Simulation summary

DFT-LDA run on CoFeO6Sr2 (Fm-3m), V(Sr)⁰, 40-atom cell, from the pure elements finished: formation energy = 8.73 eV
RPBE run on C2NbZr (R-3m), V(Nb)⁰, 28-atom cell, from the pure elements (remark: doubtful: it includes the strain energy of another functional's geometry) finished: formation energy = 6.28 eV
PBE+D3(BJ) run on BiSb3Se2Te4 (Cm), Bi(Se)⁰ (6-fold site), 30-atom cell, from the pure elements finished: formation energy = 1.49 eV
GGA-PBEsol run on Nb3P4Ta (P1), P(i)⁰, 24-atom cell, from the pure elements finished: formation energy = 3.42 eV
PET-OMat-S (machine-learned potential) run on Mo4SSeTe6, V(Te)⁰ (site 3 of 6) in a sheet, 24-atom cell, from the pure elements finished: formation energy = 1.55 eV
revPBE+D3(BJ) run on MgO3Zn2 (I-4m2), Mg(Zn)⁰, under -2.4% of biaxial strain in the (001) plane, 30-atom cell, from the pure elements (remark: doubtful: it includes the strain energy of another functional's geometry) finished: formation energy = -2.33 eV
SevenNet-0+D3(BJ) (machine-learned potential) run on yttrium monoaluminate (Imma), V(Y)⁰, 40-atom cell, from the pure elements finished: formation energy = 12.20 eV
GGA-PBE run on InGa3N4 (P63mc), neutral Ga interstitial, 48-atom cell, from the pure elements (remark: doubtful: it includes the strain energy of another functional's geometry) finished: formation energy = 7.43 eV
r2SCAN meta-GGA run on TiSi2O6 (C222), neutral Si vacancy, 36-atom cell, from the pure elements finished: formation energy = 14.26 eV
PET-OMat-S+D3(BJ) (machine-learned potential) run on HfO8Ti3 (P2), V(Ti)⁰ (site 1 of 3), 24-atom cell, from the pure elements finished: formation energy = 15.25 eV
GGA-PBE run on RuIr3O8 (Cmmm), neutral Ru-on-Ir antisite (site 1 of 2), 24-atom cell, from the pure elements finished: formation energy = -0.81 eV
PET-OMAD-S (machine-learned potential) run on N2TiZr (R-3m), V(N)⁰, 28-atom cell, from the pure elements finished: formation energy = 2.93 eV